Calculated properties

Task: estimate the LDA (VWN) result for the (110) surface of tetragonal MoIr intermetallic [#123] (7.7 Å slab).
Answer: mean density of states in a window of roughly ±0.2 eV centred on EF 1.048 states/eV per atom

Q: What does SOGGA give for silicon substituting for carbon (SiC) (6-fold site) in orthorhombic uranium chromium carbide UCrC2 [#62] (1 of 16 replaced)?
A: The mean density of states in a window of roughly ±0.4 eV centred on EF is 1.054 states/eV per atom.